First-principles data

- ZrTaN3 (Pnma), (100) surface, 5.7 Å film: DFT-HSE06 surface energy γ 1.13 J/m2
- tetragonal IrPtSn4 intermetallic (P4/mmm), (101) facet, 11.1-Å-thick slab: BLYP (remark: doubtful: it includes the strain energy of another functional's geometry) surface energy γ 0.26 J/m2
- trigonal Co2PtNiCu4 intermetallic (P3m1), (11-20) facet, 5.1-Å-thick slab: HISS (remark: doubtful: it includes the strain energy of another functional's geometry) surface energy γ 1.37 J/m2
- La2Pd6P (R-3m), (0001) surface, 17.0 Å film: DFT-r2SCAN surface energy γ 1.03 J/m2
- CsErS2 (R-3m), (11-20) surface, 4.0 Å film: DFT-PBEsol (remark: doubtful: the run may have ended in a false, metastable or unconverged electronic or spin state) surface energy γ 0.43 J/m2
- ZrNbNiP (P21/m), (010) surface, 5.3 Å film: PET-OMat-S (machine-learned potential) surface energy γ 2.10 J/m2
- hexagonal strontium telluride (SrTe) (P63/mmc), (10-10) facet, 11.9-Å-thick slab: PBEsol+D3(BJ) surface energy γ 0.80 J/m2
- hexagonal scandium gallium germanide (Sc3Ga4Ge2) (P-62m), (10-10) facet, 5.9-Å-thick slab: HSE12 (remark: doubtful: it includes the strain energy of another functional's geometry) surface energy γ 0.92 J/m2
- monoclinic Ta9Nb2 intermetallic (C2/m), (100) facet, 7.7-Å-thick slab: DFT-HSE06 (remark: doubtful: it includes the strain energy of another functional's geometry) surface energy γ 2.89 J/m2
- triclinic Ni2 Se1 Te2 (P-1), (010) facet, 10.6-Å-thick slab: DFT-HSE06 (remark: doubtful: it includes the strain energy of another functional's geometry) surface energy γ 0.59 J/m2
- tetragonal hafnium iridium silicide (Hf2IrSi2) (P4/mbm), (100) facet, 9.3-Å-thick slab: DFT-PBEsol surface energy γ 2.30 J/m2
- orthorhombic Ge1 La1 N1 Ru2 (Cmcm), (100) facet, 3.9-Å-thick slab: PET-MAD-S 1.6 (machine-learned potential) surface energy γ 1.57 J/m2
- orthorhombic Sb4 Sc5 Se1 (Immm), (010) facet, 8.6-Å-thick slab: DFT (LDA) (remark: doubtful: it includes the strain energy of another functional's geometry) surface energy γ 0.73 J/m2
- hexagonal IrCo2 intermetallic (P-6m2), (11-20) facet, 7.8-Å-thick slab: DFT-HSE06 (remark: not the ground state; doubtful: it includes the strain energy of another functional's geometry) surface energy γ 2.05 J/m2
- 4H hexagonal Ag, (11-20) facet, 5.7-Å-thick slab: DFT-HSE06 (remark: doubtful: it includes the strain energy of another functional's geometry) surface energy γ 0.94 J/m2 [measured: Ag (Fm-3m): mean surface energy = 1.14 J/m² (crystal-vapor)]
- monoclinic C1 Cr1 Mo1 Si2 Y2 (Cm), (010) facet, 3.7-Å-thick slab: r2SCAN+rVV10 (remark: doubtful: it includes the strain energy of another functional's geometry) surface energy γ 2.20 J/m2